First-principles data

Gd₃CuO₆(110) surface (space group P1̄), 11.8 Å slab; hybrid DFT (HSE06) (remark: doubtful: the cells may differ in a second way, such as a distortion that only some of them made, so their differences needn't come from the stated change); computed band-gap energy: 2.00 eV
dehydroxylated pyrophyllite (Al₂Si₄O₁₁) (space group P1̄), isolated sheet, 2-layer; r2SCAN+D3(BJ); energy of cleavage: 0.26 J/m²
Pt₄CuAl₃(100) surface (space group Fmmm), 9.9 Å slab; PET-OMAD-S (machine-learned potential); specific surface energy: 1.73 J/m²
NiSi (space group Pmmn), manganese on the silicon site (Mn_Si), 1/16 substitution; OFR2; density of states within about 0.4 eV of the Fermi energy: 0.264 states/eV per atom; spin polarization near E_F: -7.50 %; total magnetization of the cell: 4.29 μ_B; largest local magnetic moment (spin contribution): 3.563 μ_B